Calculated properties

Cd1 Cl2, bromine substitutional on chlorine in a sheet, 1-in-24 replacement
functional: DFT-LDA
remark: doubtful: it includes the strain energy of another functional's geometry
substitution energy E$_{sub}$: 0.21 eV

rhombohedral F2 Pb1 (space group R$\bar{3}$m, No. 166), selenium substitutional on fluorine, 1-in-16 doping, with -3% equibiaxial strain parallel to (111)
functional: SevenNet-0 (machine-learned potential)
substitution energy E$_{sub}$: 4.42 eV

monoclinic ordered W$_{0.5}$Mo$_{0.5}$Te$_2$ (space group P2$_1$/m, No. 11), bismuth substitutional on tungsten, 1-in-4 replacement
functional: DFT (r2SCAN)
remark: doubtful: it includes the strain energy of another functional's geometry
substitution energy E$_{sub}$: 2.32 eV

beta-Zr$_2$N$_2$S, chlorine substitutional on sulfur, 1-in-6 replacement
functional: DFT (PBEsol)
substitution energy E$_{sub}$: 0.39 eV

trigonal S1 Te1 W1 (space group P3m1, No. 156), phosphorus substitutional on tellurium (site 1 of 4), 1-in-12 replacement
functional: DFT (PBE)
remark: doubtful: it includes the strain energy of another functional's geometry
substitution energy E$_{sub}$: -0.22 eV

Ge3Si3C2 (space group P3m1), Sn substituting for Ge (next to 1 Ge and 3 Si), 1 in 12
functional: SevenNet-l3i5 (machine-learned potential)
remark: doubtful: it relaxed to a cell whose proportions differ from the given one's by over 8%
substitution energy E$_{sub}$: 0.69 eV

trigonal Ba3 Hf1 O9 Zr2 (space group P$\bar{3}$m1, No. 164), strontium substitutional on barium (site 2 of 2), 1-in-6 replacement
functional: MACE-MPA-0 (machine-learned potential)
substitution energy E$_{sub}$: 0.13 eV

alpha-Si$_3$N$_4$, sulfur substitutional on nitrogen (site 4 of 4), 1-in-16 replacement
functional: DFT (PBEsol)
substitution energy E$_{sub}$: 4.76 eV

triclinic C1 N5 Ti6 (space group P$\bar{1}$, No. 2), selenium substitutional on nitrogen (site 1 of 3), 1-in-10 replacement
functional: DFT (PBEsol)
substitution energy E$_{sub}$: 4.81 eV

rhombohedral Al1 Ni2 Sb1 Ti2 (space group R3m, No. 160), yttrium substitutional on titanium (site 1 of 2), 1-in-8 replacement
functional: DFT-LDA
remark: doubtful: it includes the strain energy of another functional's geometry
substitution energy E$_{sub}$: 0.67 eV

rhombohedral Hf1 O6 Sn1 Zn2 (space group R3, No. 146), gallium substitutional on zinc (site 1 of 2), 1-in-8 replacement
functional: PET-OMat-S (machine-learned potential)
substitution energy E$_{sub}$: -0.18 eV

monoclinic C1 N2 Ta3 (space group Cm, No. 8), bismuth substitutional on tantalum (6-fold site), 1-in-18 replacement
functional: DFT (PBE)
substitution energy E$_{sub}$: 7.96 eV